{"compound": "Ru(0001), with a quarter layer of O in hcp hollows (2×2)", "system": "band of the antisymmetric Ru-O stretch of O bonded to three Ru (8 modes per cell), 1.0 nm² per periodic cell", "method": "rev-vdW-DF2", "average length of the stretching bonds [angstrom]": 2.010}
{"compound": "H/Si(100)-(2×1) at 1 ML coverage (one H on each dimerized Si)", "system": "band of the N-C stretch of CH3 bonded to N (mixed with the C-C stretch of CH3 bonded to C; 2 modes per cell) at the reacting site after the step Si-H* + Hf(NEtMe)4 → Si-Hf(NEtMe)3* + HNEtMe, 1.2 nm² per periodic cell", "method": "r2SCAN+rVV10", "remark": "the product may have lower forms", "average length of the stretching bonds [angstrom]": 1.455, "Cartesian harmonic force constant k coupling the two atoms along their bond [eV/Å²]": 19.1, "contrib. of named motion to band [%]": 30}
{"compound": "β-Si3N4(0001) with 6.0 NH2/nm² and 6.0 NH/nm²", "system": "band of the Si-N stretch of NH2 bonded to Hf and Si (mixed with the motion of the slab's own bonds; 4 modes per cell) at the reacting site before the step N-HfCl3* + NH3 → N-HfCl2(NH2)* + HCl (earlier: HfCl4 binds at N-H and loses Cl as HCl), 1.5 nm² per periodic cell", "method": "r2SCAN+rVV10", "average length of the stretching bonds [angstrom]": 1.757, "Cartesian harmonic force constant k coupling the two atoms along their bond [eV/Å²]": 16.6, "contrib. of named motion to band [%]": 39}
{"compound": "hydroxylated (-111) surface of monoclinic HfO2 with 2.3 terminal OH/nm² and 2.3 bridging OH/nm²", "system": "band of the O-C stretch of CH3 bonded to O (mixed with the rock of CH3 bonded to O; the higher in wavenumber of 2 such; one mode per cell) at the reacting site after the step O-H* + Hf(OMe)4 → O-Hf(OMe)3* + MeOH, 1.3 nm² per periodic cell", "method": "rev-vdW-DF2", "remark": "the product may have lower forms", "average length of the stretching bonds [angstrom]": 1.400}
{"compound": "(101) surface of α-cristobalite SiO2 with 4.9 NH2 groups per nm²", "system": "band of the antisymmetric Si-C stretch of CH3 bonded to Si (mixed with the rock of CH3 bonded to Si; motion of the slab's own bonds; the lower in wavenumber of 2 such; one mode per cell) at the reacting site after the step N-H* + SiMe3(NMe2) → N-SiMe3* + HNMe2, 1.6 nm² per periodic cell", "method": "rev-vdW-DF2", "remark": "one of several forms of this termination; the product may have lower forms", "average length of the stretching bonds [angstrom]": 1.882}
{"compound": "clean p(2×2)-reconstructed Ge(100) surface with asymmetric dimers", "system": "band of the Hf-Cl stretch of Cl bonded to Hf (2 modes per cell) at the reacting site after the step HfCl4 → HfCl3* + Cl*, 1.3 nm² per periodic cell", "method": "rev-vdW-DF2", "remark": "the product may have lower forms", "average length of the stretching bonds [angstrom]": 2.311}
{"compound": "Si0.5Ge0.5(100)-(2×1), with one H on each dimer atom", "system": "band of the symmetric C-H stretch of CH3 bonded to Si (3 modes per cell) at the reacting site after the step Si-H* + SiMe3(NMe2) → Si-SiMe3* + HNMe2, 1.2 nm² cell", "method": "r2SCAN+rVV10", "remark": "one random arrangement of the alloy; the product may have lower forms", "average length of the stretching bonds [angstrom]": 1.095, "Cartesian harmonic force constant k coupling the two atoms along their bond [eV/Å²]": 29.9}